First-principles data

According to DFT-HSE06, Mn₂La₄Ca₂ON (#139) has a magnetic moment of 1.0 μB/atom.

According to DFT-r2SCAN, MnPbF₆ (#148) (on the lattice of PbReF6) (remark: doubtful: it relaxed to a cell whose proportions differ from the given one's by over 8%) has a magnetic moment of 0.4 μB/atom.

At the DFT-PBEsol level, Cu₄MnMgSi₂S₈ (#6) shows a magnetic moment of 0.3 μB/atom.

According to r2SCAN+D3(BJ)-ATM, vanadium dichloride (VCl₂) (#12) (+3% shear strain between [010] and [001]) has a magnetic moment of 0.0 μB/atom.

According to HISS, Al₂ZnCr (#119) (on the lattice of WZnAl2) has a magnetic moment of 0.7 μB/atom.

According to rMS-RPBEl, GaCrIr₂O₈ (#71) has a magnetic moment of 0.1 μB/atom.

At the DFT (LDA) level, FeCN2 (P-6m2) shows a magnetic moment of 0.0 μB/atom.

At the DFT-r2SCAN level, BaCo2Sb2 (Fmmm) shows a magnetic moment of 0.4 μB/atom.

According to DFT-PBEsol, MgNiRuZr (#216) (on the lattice of ZrRuNiIn) has a magnetic moment of 0.0 μB/atom.

According to r2SCAN-L, CrGeF₆ (#148) has a magnetic moment of 0.5 μB/atom.

According to BEEF-vdW, DyKTe₂ (#166) has a magnetic moment of 1.2 μB/atom.

At the DFT-r2SCAN level, L12 MnZn3 (Pm-3m) (remark: not the ground state) shows a magnetic moment of 0.8 μB/atom.

According to mBEEF, VCo3Al2 (P4/mmm) has a magnetic moment of 0.4 μB/atom.

According to DFT-HSE06, nickel(II) oxide (NiO) (#166) (-2.25% uniaxial strain along [11-20], other dimensions held) has a magnetic moment of 0.0 μB/atom.

According to r2SCAN+rVV10, Ba2MnZn2Sb2O2 (I4/mmm) has a magnetic moment of 0.5 μB/atom.

According to DFT (LDA), Zn₂Ni₃Ca (#191) (on the lattice of CaNi3Al2) has a magnetic moment of 0.0 μB/atom.

At the rVV10 level, MoF₂Cl₂ (#13) (at 4.5 GPa) shows a magnetic moment of 0.4 μB/atom.

According to r2SCANh, EuOH (#166) (-4.5% biaxial strain in the (0001) plane) has a magnetic moment of 2.0 μB/atom.

At the DFT-PBEsol level, MnInAl2 (I4/mmm) shows a magnetic moment of 0.5 μB/atom.

At the DFT-PBEsol level, AgV₃ (#223) shows a magnetic moment of 0.2 μB/atom.

At the DFT-r2SCAN level, NbTiF₆ (#225) (remark: doubtful) shows a magnetic moment of 0.4 μB/atom.

According to WC, Cu2Sb-type MnAlGe (P4/nmm) (+2% uniaxial strain along [001], other dimensions held) has a magnetic moment of 0.7 μB/atom. Measurements on unstrained MnAlGe (Cu2Sb type, P4/nmm) find a saturation moment per atom of 0.567 μB.

According to DFT-r2SCAN, MnIr2 (Cmmm) (+2.4% uniaxial strain along [010]) has a magnetic moment of 0.9 μB/atom.

At the DFT-HSE06 level, Ga₂MnS₃O (#1) shows a magnetic moment of 0.7 μB/atom.